First-principles data

| Formula | Space group | System | Theory | Remark | Result |
|---|---|---|---|---|---|
| CdCl2-type cobalt chloride | - | free-standing 2D crystal, 2L | DFT (LDA) | - | work function φ 6.40 eV |
| Y4As2S3 | P-6m2 | - | DFT (LDA) | - | crystallographic density Dx 4.621 g/cm3; avg. NN distance rNN 2.697 Å; a 8.117 Å; unit-cell parameter c 3.789 Å; avg. distance from As to its 6 NNs 3.013 Å |
| Rb4AlGa3O8 | P-4m2 | - | SevenNet-0+D3(BJ) (machine-learned potential) | - | frequency of the highest optical mode at Γ in the computed cell 931.6 cm-1 |
| Sn3SSe5 | - | neutral Sn vacancy (next to 6 Se) in a sheet, 27-atom cell | DFT-PBE | doubtful | cell spin magnetic moment 0.461 μB; maximum site-projected spin moment 0.120 μB |